{"compound": "aqueous oxidation of the Si-Ge bond of SiH-Ge at a corner of a ten-atom cage cut from silicon and capped with H, as on a (111) face, with Si elsewhere (a cluster model of SiGe) by H2O2", "system": "3 additional explicit water molecules, 1 M etchant, single-step oxidation, alternative to the lowest pathway found", "method": "r2SCAN-D4/SMD//B3LYP-D4", "remark": "this method missed its lab check; ωB97M-V's barriers for Ge and SiGe are far above those from measured etch rates", "ΔG‡(25 °C, largest rise from reactants or any earlier minimum) [kJ mol⁻¹]": 92.6}
{"compound": "aqueous Ge-H hydrolysis of the SiGe model cluster Ge(SiH3)3-H by H2O", "system": "3 additional explicit water molecules, pure water, direct pathway without an adduct", "method": "DLPNO-CCSD(T)/CBS//B3LYP-D4 plus ωB97M-V/SMD solvation", "remark": "this method missed its lab check; ωB97M-V's barriers for Ge and SiGe are far above those from measured etch rates", "ΔG‡(25 °C, largest rise from reactants or any earlier minimum) [kJ mol⁻¹]": 216.3, "per-bond log10 TST rate (rate in s⁻¹) in water alone at T = 25 °C": -25.1}